First-principles data

compound  space group  case  theory  remark  result
amorphous In-Ga oxide (In:Ga = 1:5)  -  O atom (bonded to 1 In and 2 Ga; 3.31 Å from the defect) at interstitial H (charge +1; as a hydroxyl; nearest metals Ga at 2.5 Å, Ga at 2.6 Å, In at 2.8 Å, Ga at 2.8 Å and Ga at 2.8 Å)  LAK on r2SCAN geometries  such values missed their lab check; a learned potential made the glass; includes a lasting rearrangement of the glass  nuclear quadrupole coupling constant C_Q of ¹⁷O 5.34 MHz
clean Co(0001)  -  band of the skeletal bend at CH bonded to two C and Co (mixed with the Co-C stretch of CH bonded to two C and Co; the lower in wavenumber of 2 such; one mode per cell) at the reacting site after the step aniline → NHPh* + H* (aniline dissociates at a bond to H), 0.8 nm² surface cell  DFT-PBEsol  not checked against measurements; the product may have lower forms  IR band intensity per simulation cell (electric field along the surface normal) 0.0 km/mol
(0001) face of alpha-quartz SiO2 bearing 9.7 fluorine atoms per square nanometer  -  etch step (*O)SiF3 + ClF3(g) → *OClF2 + SiF4(g) (ClF3 breaking the last Si-O back bond; once the site has reacted with 1 HF), cell area 1.44 nm²  r2SCAN+rVV10  the saddle covers only a later part of the step  change in outward dipole moment per cell from the initial surface to the transition state -0.19 e Å
InGaZnO4 in the amorphous state  -  O atom (neighbours Ga at 1.86 Å (which has 5 O), Ga at 2.01 Å (5 O), In at 2.11 Å (5 O); H at 2.21 Å; 2.21 Å from the defect) at an O vacancy with one H 2.6 Å away (charge -1; as H on metal; the missing O was bonded to 1 In, 1 Ga and 1 Zn; the metals nearest to the vacant site are In at 1.5 Å, Ga at 1.6 Å, Ga at 2.6 Å, Ga at 3.5 Å and Ga at 3.6 Å)  LAK ΔSCF on r2SCAN geometries  not checked against measurements; a learned potential made the glass; the structure isn't a minimum in HSE06; metals trap two of the electrons, and in HSE06 such forms are almost never as stable as charge +1; without the cell's charged background, about 0.2 eV higher per unit of positive charge  O 1s XPS binding energy shift vs. the mean over O atoms in the defect-free film -0.95 eV
a bilayer of WSSe (Se-W-S from the bottom) on WSSe (S-W-Se from the bottom) sliding from AbA BcB to AbA CaC stacking  -  under a vertical pressure of 8 GPa, sites lettered from the bottom, anions in capitals  optB86b-vdW  not checked against measurements  fixed lattice constant (a = a_monolayer) 3.232 Å; change in the electrostatic potential discontinuity, top-side minus bottom-side vacuum 215.4 mV; switchable 2D polarisation (half the magnitude of the change in vertical dipole per unit area) 0.953 pC/m; 2D elastic stiffness c11 (single layer) 138.3 N/m; 2D elastic stiffness c12 (single layer) 26.7 N/m
substrate-free HfO2 film with a thickness of 5 cation layers, cut parallel to the (111) plane of the polar Pca21 crystal  -  polar axis ∥ c, surface O-to-F exchange (2 F per O) at a coverage of 2 exchanged O per 45 Å² on each face  r2SCAN+rVV10  not checked against measurements; includes the effect of the field from its faces' net charge  slab excess energy over the bulk crystal and isolated HF and H2O at 0 K, divided by the combined area of both faces 0.168 J m-2
bixbyite In2O3  Ia-3  Sn on In's site next to a vacancy of In, on the In site with 6 O neighbours at a mean 2.18 Å and the In site with 6 O neighbours at a mean 2.19 Å, net spin 1 μB at charge -1 and 0 μB at charge -2, in a metastable form at charge -2  DD-r2SCAN  one charge is never the lowest (negative U); such values missed their lab check  Franck–Condon shift dFC in charge state -1, from the geometry of charge state -2 1.06 eV; Huang-Rhys parameter for charge state -1, from the relaxed geometry of charge state -2 30; ħΩ (charge -1, -1/-2 configuration coordinate) 31 meV; Franck–Condon shift dFC in charge state -2, from the geometry of charge state -1 1.19 eV; Huang-Rhys parameter for charge state -2, from the relaxed geometry of charge state -1 30; ħΩ (charge -2, -1/-2 configuration coordinate) 36 meV
Cl loss from SiClF3* to give SiF3* and Cl* on the Si-terminated (210) facet of HfSi (axis convention b < c < a)  -  -  r2SCAN+rVV10//rev-vdW-DF2  not checked against measurements  energy change of the surface reaction, each species adsorbed on its own -1.32 eV
deposition of ZrSi2(s) from ZrCl4(g) and 4 SiH3N(CH3)2(g), releasing 4 CH3NCH2(g), 2 SiCl2(g) and 8 H2(g)  -  -  optB88-vdW//rev-vdW-DF2  this method missed its lab check, putting depositions too far uphill  reaction energy (electronic) 9.04 eV; reaction free energy ΔG(T = 200 °C, pi = 1 bar for each gas) 2.62 eV; reaction free energy ΔG(T = 300 °C, pi = 1 bar for each gas) 1.50 eV; reaction free energy ΔG(T = 400 °C, pi = 1 bar for each gas) 0.36 eV
indium gallium oxide (amorphous, 1 In per 1 Ga)  -  In atom (bonded to 5 O; 3.58 Å from the defect) at interstitial H (charge +1; as a hydroxyl; nearest metals Ga at 2.5 Å, In at 2.7 Å, In at 2.7 Å, Ga at 2.8 Å and In at 3.1 Å)  DFT-r2SCAN  not checked against measurements; a learned potential made the glass; without the cell's charged background, about 0.2 eV higher per unit of positive charge; with the core hole its sign may differ  initial-state ΔBE(In 1s) vs. the In mean in the defect-free film 0.25 eV; initial-state contribution to the In 1s binding energy shift, referenced to the same atom with no defect present -0.01 eV
bare a-Al2O3  -  one impact of a neutral 35 eV Ar atom, normal incidence (polar angle 0°), impact parameter 0.1 Å to the highest atom (O), 0.10 Å to top O and 1.49 Å to Al 0.5 Å below the top, slab temperature 0 K, depths below the host's topmost atom, negative above  r2SCAN molecular dynamics  one trajectory, not a mean; a learned potential made the glass  instantaneous depth of the bombarding particle 43.5 fs into the trajectory -0.08 Å; instantaneous depth of the bombarding particle 74.4 fs into the trajectory 0.44 Å; instantaneous depth of the bombarding particle 156.5 fs into the trajectory 0.26 Å; instantaneous depth of the bombarding particle 224.1 fs into the trajectory -0.78 Å; instantaneous depth of the bombarding particle 256.2 fs into the trajectory -1.34 Å; instantaneous depth of the bombarding particle 321.8 fs into the trajectory -2.46 Å
GaSb  F-43m  substitutional P on the Sb site at the Ga-core 30° Shockley partial, Burgers vector 1/6⟨112⟩, line along ⟨110⟩, glide plane (111), core structure: glide set, with its core atoms paired along the line, one defect per 17.3 Å of line  HSE06 on r2SCAN geometries  the same calculation in r2SCAN missed its lab check in Si; an electronic state is unsure  segregation energy to the dislocation for charge state 0, sign chosen so that positive means attraction 0.20 eV
reaction Ni(iPr-dad)2* → Ni(iPr-dad)* + iPr-dad* on Al/Ni-terminated NiAl(110) precovered with 21.9 Ni per nm²  -  1.64 nm² cell, iPr-dad: 1,4-diisopropyl-1,4-diazabutadiene  RPBE//rev-vdW-DF2  the barrier may be far too high, as the path may not begin at the reactant's lowest pose; may include the slab's own magnetism; the program warned about an electronic state; DFT didn't follow the whole path  energy of the activated complex relative to the reactant in the gas phase 1.26 eV
TiSi2  Cmcm  Cr substitutional on Ti, element-rich limits at μi = μi(pure element) or where a vacancy formation energy reaches zero, other compounds neglected  RPBE on r2SCAN geometries  not checked against measurements  solution energy of Cr under Ti-rich conditions, relative to bulk Cr 1.69 eV; solution energy of Cr under Si-rich conditions, relative to bulk Cr 0.31 eV
amorphous InGaZnO_x (In/Ga/Zn molar ratio 1/4/1)  -  O atom (bonded to 1 In, 1 Ga and 1 Zn; 3.57 Å from the defect) at interstitial H (charge -1; as a hydroxyl; nearest metals Ga at 2.4 Å, In at 2.7 Å, Ga at 3.0 Å, Ga at 3.3 Å and Ga at 3.4 Å)  DFT-r2SCAN  not checked against measurements; a learned potential made the glass; metals trap two of the electrons, and in HSE06 such forms are almost never as stable as charge +1; includes a lasting rearrangement of the glass; without the cell's charged background, about 0.2 eV higher per unit of positive charge; with the core hole its sign may differ  initial-state ΔBE(O 1s) vs. the O mean in the defect-free film 0.04 eV; initial-state contribution to the O 1s binding energy shift, referenced to the same atom with no defect present 0.58 eV
MeCp/Ir(100) adlayer  -  supercell area of 1.86 nm²  rev-vdW-DF2  not checked against measurements  E_f per adsorbate at 0.5 nm⁻² (average, referenced to CH4(g) and H2(g)) 3.27 eV; E_f per adsorbate at 1.1 nm⁻² (average, referenced to CH4(g) and H2(g)) 3.32 eV; E_f per adsorbate at 1.6 nm⁻² (average, referenced to CH4(g) and H2(g)) 3.37 eV; E_f per adsorbate at 2.1 nm⁻² (average, referenced to CH4(g) and H2(g)) 3.42 eV; E_f per adsorbate at 2.7 nm⁻² (average, referenced to CH4(g) and H2(g)) 3.51 eV
4H-SiC  -  Be–Mg defect pair (Be_Si–Mg_Si), 4H polytype, charge 0, spin 1, on the hexagonal site of Si and the hexagonal site of Si, about C1 symmetry, nucleus: C with 1 Be at 1.79 Å, 2 Si at 1.85 to 1.86 Å and 1 Mg at 2.14 Å, 3.58 Å from the atom with the most spin  r2SCAN on HSE06 geometries  may be spin-contaminated  Voronoi spin population of the atom 0.295 electrons
the reaction CHC* → C2* + H* on Mo/Si-terminated tetragonal MoSi2(110)  -  -  harmonic transition-state theory on rev-vdW-DF2  this method missed its lab check on barriers  log10 of the forward rate coefficient in s⁻¹ at 200 °C 3.7; log10 of the forward rate coefficient in s⁻¹ at 300 °C 5.4; log10 of the forward rate coefficient in s⁻¹ at 400 °C 6.7; 300 °C reverse rate constant per site at unit coverages, log10(k/s⁻¹) 6.0
reaction N2H4* → 2 NH2* on Ru(10-15) precovered with 1.2 dmbd per nm²  -  1.69 nm² cell, dmbd: 2,3-dimethylbutadiene  rev-vdW-DF2  not checked against measurements  energy change of the surface reaction, each species adsorbed on its own -2.55 eV
clean (-111) face of ZrO2 in the monoclinic phase  -  surface O atom (bonded to 3 Zr, and to Ti of the adsorbate; 0.4 Å below the adsorbate-free surface's top heavy atom) beside intact adsorbed Ti(NMe2)4, surface coverage 0.75 nm⁻²  r2SCAN ΔSCF on r2SCAN+rVV10 geometries  its lab check passed, but had no case like this  O 1s core ionization energy (relative to the vacuum level of the surface with no adsorbate, calibrated using one experimental peak) 534.90 eV; O 1s CLS relative to the substrate component -0.25 eV; initial-state term of ΔEB(O 1s) relative to the substrate line -0.15 eV; final-state term of ΔEB(O 1s) relative to the substrate peak -0.10 eV
sphalerite (ZnS)  -  interstitial C  DFT-HSE06  a lower state may be missing; this method missed its lab check on levels  emission bandwidth at 300 K for electron capture by a center of charge +1 0.47 eV
Re  P63/mmc  Pd diffusion via vacancies, Re-site substitutional–vacancy pair, vacancy also on the Re site  DFT-r2SCAN  -  QTAIM charge of Pd in the ground-state configuration -0.52 e; magnetic moment of the palladium atom in the minimum-energy configuration 0 μB; relaxation volume in the lowest-energy state -5.2 Å3; minimum Pd-Re distance in the ground state 2.72 Å
indium zinc oxide (amorphous, 1 In per 3 Zn)  -  O atom (bonded to 3 Zn; 2.87 Å from the defect) at interstitial H (charge -1; as a hydroxyl; nearest metals Zn at 2.4 Å, Zn at 2.9 Å, In at 2.9 Å, Zn at 2.9 Å and In at 3.0 Å)  DFT-r2SCAN  not checked against measurements; a learned potential made the glass; it may ionize in a larger cell; metals trap two of the electrons, and in HSE06 such forms are almost never as stable as charge +1; includes a lasting rearrangement of the glass; without the cell's charged background, about 0.2 eV higher per unit of positive charge; with the core hole its sign may differ  initial-state ΔBE(O 1s) vs. the O mean in the defect-free film -0.38 eV; initial-state contribution to the O 1s binding energy shift, referenced to the same atom with no defect present 0.38 eV
gallium zinc oxide (amorphous, 2 Ga per 1 Zn)  -  O atom (bonded to 1 Ga and 3 Zn; to 1 Ga and 2 Zn without the defect; 2.69 Å from the defect) at interstitial H (charge -1; as H on metal; nearest metals Ga at 1.6 Å, Zn at 1.8 Å, Ga at 2.9 Å, Ga at 3.2 Å and Zn at 3.2 Å)  LAK on r2SCAN geometries  such values missed their lab check; a learned potential made the glass; usually not the lowest form at this charge; the sign means little, as η is near 1  nuclear quadrupole coupling constant C_Q of ¹⁷O 3.37 MHz